{"formula": "Ga-site As in free-standing GaSe single layer", "xc": "HSE06", "remark": "such values missed their lab check", "trap level E_t − E_v (+1/0) [eV]": 0.65, "donor ionization energy (+1/0) [eV]": 2.20, "Fermi-level position of the +1/0 charge-state transition, with the vacuum level as zero [eV]": -5.66, "acceptor ionization energy (0/-1) [eV]": 2.36, "trap depth E_c − E_t (0/-1) [eV]": 0.49, "Fermi-level position of the 0/-1 charge-state transition, with the vacuum level as zero [eV]": -3.95}
{"formula": "ZB GaAs", "case": "interstitial Au atom (Au_i), net magnetization 1 μB (q = 0), 0 μB (q = -1), metastable geometry for q = -1", "xc": "HISS", "remark": "one charge is never the lowest (negative U); this method missed its lab check", "acceptor ionization energy (0/-1) [eV]": 1.29, "trap depth E_c − E_t (0/-1) [eV]": 0.42}
{"formula": "YAG (Y3Al5O12)", "sg": "Ia-3d, No. 230", "case": "Ca incorporated on the Al sublattice (Ca_Al), lattice site of multiplicity 16 and Wyckoff letter a, bonded to 6 O, bond lengths averaging 1.92 Å", "xc": "HSE06", "remark": "the host's gap may be too narrow; not checked against measurements", "trap level E_t − E_v (+1/-1) [eV]": 0.89, "trap depth E_c − E_t (+1/-1) [eV]": 5.40}
{"formula": "4H-SiC", "case": "C antisite on the Si site adjacent to F incorporated on the C sublattice (C_Si–F_C), hk pair with h on the Si sublattice and k on the C sublattice, net magnetic moment 0 μB when the charge is +1 and 1 μB when it is 0", "xc": "DD-r2SCAN", "remark": "may be a broken-symmetry spin state", "trap level E_t − E_v (+1/0) [eV]": 2.14, "donor ionization energy (+1/0) [eV]": 1.36}
{"formula": "C", "sg": "Fd-3m", "case": "Pt on C's site, in its lowest form at each charge", "xc": "HSE06", "remark": "the spin is unsure", "trap level E_t − E_v (+1/0) [eV]": 2.43, "pressure coefficient of the (+1/0) transition level relative to the valence band maximum [meV/GPa]": 3, "pressure dependence of the (+1/0) level depth below E_C, d(E_C − E_T)/dP [meV/GPa]": 2}
{"formula": "intralayer Al interstitial in free-standing monolayer 2H-WS2", "xc": "HSE06", "remark": "the same atoms are lower as another defect; such values missed their lab check", "acceptor ionization energy (0/-1) [eV]": 1.62, "trap depth E_c − E_t (0/-1) [eV]": 0.74, "Fermi-level position of the 0/-1 charge-state transition, with the vacuum level as zero [eV]": -4.49}
{"formula": "HfO2", "sg": "Pca2_1, No. 29", "case": "La incorporated on the Hf sublattice (La_Hf), M_tot = 3 μ_B at q = +2, M_tot = 2 μ_B at q = +1", "xc": "DD-r2SCAN", "remark": "the same atoms are lower as another defect; the spin is unsure; the host itself traps this carrier about as well", "trap level E_t − E_v (+2/+1) [eV]": 0.77, "trap depth E_c − E_t (+2/+1) [eV]": 6.11}
{"formula": "As2Se3", "sg": "C2/m", "case": "Nb on As's site, on the 4i site with 6 Se neighbours at a mean 2.68 Å", "xc": "r2SCAN+rVV10 with HSE06 band edges", "remark": "less sure for a partly filled d or f shell; a charge may not be stable; this method missed its lab check", "trap level E_t − E_v (+2/+1) [eV]": 0.64, "trap depth E_c − E_t (+2/+1) [eV]": 0.42, "trap level E_t − E_v (+1/0) [eV]": 0.67, "donor ionization energy (+1/0) [eV]": 0.39, "acceptor ionization energy (0/-1) [eV]": 0.80, "trap depth E_c − E_t (0/-1) [eV]": 0.26}
{"formula": "zinc-blende AlP", "sg": "F-43m", "case": "B on P's site", "xc": "r2SCAN with HSE06 band edges", "trap level E_t − E_v (+1/0) [eV]": 0.12, "donor ionization energy (+1/0) [eV]": 2.16}
{"formula": "HfZrO4", "sg": "Pc, No. 7", "case": "Y incorporated on the Zr sublattice adjacent to an O monovacancy (Y_Zr–V_O), O site, CN = 1 Hf + 2 Zr, ⟨d⟩ = 2.11 Å, M = 1 μB (q = 0) and 0 μB (q = -1), metastable geometry for q = -1", "xc": "HSE06", "remark": "the pair isn't bound at some charges", "acceptor ionization energy (0/-1) [eV]": 4.44, "trap depth E_c − E_t (0/-1) [eV]": 1.18}
{"formula": "α-Al2O3", "sg": "R-3c, No. 167", "case": "W incorporated on the Al sublattice (W_Al), M_tot = 3 μ_B at q = 0, M_tot = 2 μ_B at q = -1", "xc": "DD-r2SCAN", "remark": "a lower state was found", "acceptor ionization energy (0/-1) [eV]": 8.35, "trap depth E_c − E_t (0/-1) [eV]": 1.80}
{"formula": "Pt adatom on freestanding monolayer 1T-PtS2", "xc": "r2SCAN+rVV10", "remark": "such values missed their lab check", "trap level E_t − E_v (+1/0) [eV]": 0.32, "donor ionization energy (+1/0) [eV]": 1.75, "Fermi-level position of the +1/0 charge-state transition, with the vacuum level as zero [eV]": -6.36, "acceptor ionization energy (0/-1) [eV]": 2.10, "trap depth E_c − E_t (0/-1) [eV]": -0.04, "Fermi-level position of the 0/-1 charge-state transition, with the vacuum level as zero [eV]": -4.58}
{"formula": "an adatom of K on free-standing monolayer 1T-HfSe2", "xc": "r2SCAN+rVV10+SOC", "remark": "a shallow level, mostly set by the cell's size; depends on the cell's size; such values missed their lab check", "trap level E_t − E_v (+1/0) [eV]": 0.59, "donor ionization energy (+1/0) [eV]": 0.19, "Fermi-level position of the +1/0 charge-state transition, with the vacuum level as zero [eV]": -5.12}
{"formula": "wurtzite ZnO", "sg": "P63mc", "case": "Pt on Zn's site, net spin 1 μB at charge +1 and 0 μB at charge 0", "xc": "r2SCAN", "remark": "the spin is unsure; this method missed its lab check", "trap level E_t − E_v (+1/0) [eV]": 0.99, "donor ionization energy (+1/0) [eV]": 0.27}
{"formula": "Mg3CdTe4", "sg": "P-43m, No. 215", "case": "interstitial Ag atom (Ag_i), atomically ordered alloy", "xc": "r2SCAN+rVV10 with HSE06 band edges", "remark": "a lower state may be missing; the guest may have taken a host atom's site; spin-orbit coupling matters here, and is left out; less sure for a partly filled d or f shell; the host's gap may be too narrow", "trap level E_t − E_v (+1/-1) [eV]": 2.45, "trap depth E_c − E_t (+1/-1) [eV]": 0.30}
{"formula": "BN", "sg": "F-43m, No. 216", "case": "C incorporated on the B sublattice adjacent to S incorporated on the N sublattice (C_B–S_N), ground-state configuration in each charge state", "xc": "HSE06", "remark": "the pair may not be bound; not checked against measurements", "trap level E_t − E_v (+2/+1) [eV]": 4.05, "pressure coefficient of the (+2/+1) transition level relative to the valence band maximum [meV/GPa]": 6, "pressure dependence of the (+2/+1) level depth below E_C, d(E_C − E_T)/dP [meV/GPa]": -3}